First-principles data

## Eu2BN2I (P21/m)
r2SCAN and HSE06 results
strongest infrared line: 1706 cm-1
strongest infrared line's intensity: 1522 km/mol
total infrared intensity: 4059 km/mol
highest polar longitudinal frequency: 1757 cm-1

## GaBaAsO (P6_3mc), at 300 K
r²SCAN results
frequency below which heat is carried (50%): 55 cm-1
frequency below which heat is carried (90%): 126 cm-1

## zircon-type LuVO4 (I41/amd)
r²SCAN results
mean electronic permittivity: 4.10
mean static permittivity: 12.3
mean polar phonon: 59 meV
mean phonon: 48 meV

## MgVO5As (P2_12_12_1)
r²SCAN results
highest phonon frequency: 931 cm-1
highest longitudinal phonon frequency at gamma: 931 cm-1
mean phonon frequency: 407 cm-1
Debye temperature of the mean phonon frequency: 780 K
widest phonon gap: 56 cm-1
zero point energy: 75.6 meV/atom

## NaErS2O8 (P2_1/m)
r²SCAN results
strongest infrared line: 1089 cm-1
strongest infrared line's intensity: 1566 km/mol
total infrared intensity: 7140 km/mol
highest polar longitudinal frequency: 1314 cm-1

## Sr6Se5 (C2/m), conduction electrons
HSE06+SOC results
Seebeck coefficient at 900 K (doping 1e+18 per cm³): -376 μV/K
Seebeck coefficient at 900 K (doping 1e+19 per cm³): -403 μV/K
Seebeck coefficient at 900 K (doping 1e+20 per cm³): -262 μV/K
Seebeck coefficient at 900 K (doping 1e+21 per cm³): -89 μV/K

## PbK2O3 (Cmc2_1)
r²SCAN results
electronic permittivity: 3.43
ionic permittivity: 5.09
refractive index: 1.85
birefringence: 0.275
reflectance below the gap: 0.089
electronic polarisability: 11.9 Å³ per formula unit

## NiGeTeO6 (P-31c)
r2SCAN+U results
calculated band gap: 2.9 eV